First-principles data

- BaAsSe3 (space group Pna21, No. 33): r2SCAN+rVV10 centre of gravity of the occupied Se 4p states with respect to the Fermi energy -1.98 eV
- BiAlS2 (space group P3m1, No. 156): r2SCAN+rVV10 centre of gravity of the occupied S 3p states with respect to the Fermi energy -3.78 eV
- Y6InAs2Te3 (space group C2/m, No. 12): r2SCAN+rVV10 centre of gravity of the occupied As 4s states with respect to the Fermi energy -11.30 eV, number of electrons in occupied 4p states per As atom 4.0, centre of gravity of the occupied As 4p states with respect to the Fermi energy -3.22 eV, number of electrons in occupied 5s states per Te atom 1.6, centre of gravity of the occupied Te 5s states with respect to the Fermi energy -12.43 eV, number of electrons in occupied 5p states per Te atom 4.6
- Y6RhP2Se3 (space group C2/m, No. 12): DFT (r2SCAN) centre of gravity of the occupied Se 4p states with respect to the Fermi energy -4.55 eV